Formula, Space group, Method, Remark, Energy of mixing from VS and VSe in the Pnma structure [meV/atom]
ordered VSe0.5S0.5, "Pmc21, no. 26", MS-B86bl, doubtful: it includes the strain energy of another functional's geometry, 28.81